Calculated properties

A cadmium–zinc defect pair (Cd_Ga–Zn_Ga) in wurtzite gallium(III) nitride (space group P6_3mc) (charge 0, spin 1, about C1 symmetry, nucleus: Ga with 4 N at 1.93 to 1.95 Å, 4.8 Å from the atom with the most spin) was studied in PBEsol on HSE06 geometries (remark: the isotropic part lacks core polarization), where its isotropic hyperfine parameter a(⁶⁹Ga) equals -19.2 MHz and its anisotropic part (A∥ − a_iso)/2 of the ⁶⁹Ga hyperfine interaction equals 0.65 MHz.